Computed values

compound; symmetry; system; functional; remark; ∫(ρ↑ − ρ↓) dV over the atom's Voronoi cell [electrons]
diamond cubic Si; Fd-3m; Ge on Si's site next to a vacancy of Si, charge -1, spin 3/2, about C3v symmetry, nucleus: Si with 4 Si at 2.36 to 2.37 Å, 3.94 Å from the atom with the most spin, mean of 6 alike; PBEsol on HSE06 geometries; the ground state is unsure; 0.033